Computed values

crystal, space group, system, functional, remark, result
Rb2H4SeSI2, Pmm2, -, r2SCAN+D3(BJ)-ATM, -, direction-averaged optical dielectric constant 2.677; long-wavelength index of refraction (isotropic average) 1.636
WAs2, C2/m, +0.5% biaxial strain in the (001) plane, GGA-PBEsol, -, cell volume per atom 16.8 Å³ per atom
Sr2AgO2Cl, R-3m, -, PET-MAD-S 1.6 (machine-learned potential), -, Voigt–Reuss–Hill shear modulus 19.20 GPa; polycrystalline Young's modulus (Hill) 51.58 GPa; elastic stiffness c11 85.64 GPa; elastic stiffness c12 42.99 GPa; elastic stiffness c13 37.22 GPa; elastic stiffness c33 88.27 GPa
Zr3InB4, Pmmm, -, MACE-MPA-0 (machine-learned potential), -, bulk modulus B 137 GPa
SrTa2O6 (strontium metatantalate), C2/m, -, r²SCAN, -, min. optical phonon freq. at Γ (imag. as negative) 105.8 cm-1; average κ_L at 300 K 7.192 W/(m·K); isotropic average of the lattice thermal conductivity tensor at 300 K in the absence of isotopic disorder 7.203 W/(m·K)
PtCuGa, P63/mmc, -, HSE, doubtful: it includes the strain energy of another functional's geometry, formation energy from the elements -0.49 eV atom⁻¹
SrScInO4, Cmc21, -, HSE, doubtful: it includes the strain energy of another functional's geometry, excess enthalpy over a mechanical mixture of Cmcm SrSc2O4 and Cmcm SrIn2O4 13.68 meV per atom
TlCu3S2, C2/m, -, GGA-PBEsol, -, cell volume per atom 17.2 Å³ per atom